DFT results

Crystal; Theory; Remark; Enthalpy change from reactants to products at 298 K [kJ mol⁻¹]
the gas-phase oxidative addition IrCl(CO)2 + CH3CH2I → Ir(C2H5)ClI(CO)2; PBE0-D3(BJ)//ωB97X-D3(BJ); the same calculation in ωB97M-V missed its lab check on transition metals' reaction enthalpies; -120.1
the gas-phase protolysis Ti(OH)2I2 + H2O → Ti(OH)3I + HI; PBE0-D3(BJ)//ωB97X-D3(BJ); the same calculation in ωB97M-V missed its lab check on transition metals' reaction enthalpies; 14.3